Computed values

We ran ωB97M-V/SMD//B3LYP-D4 on the second TS in the oxidation of the Cd-Se linkage of the Cd(OH)(H2O)2-SeH CdSe cluster by H2O2 in aqueous solution (3 further explicit waters, etchant at 1 mol/L, multistep oxidation; at this point: Se-O forms, Cd-Se breaks, O-O breaks and H transfer) (remark: probably too high, as this functional overestimates saddles with a long O-O bond) and found that its Cd-Se Wiberg bond order (bond to the leaving group) is 0.24, its intrinsic atomic orbital charge on the central Cd is 1.53 e and its intrinsic atomic orbital charge on the leaving Se is -0.53 e.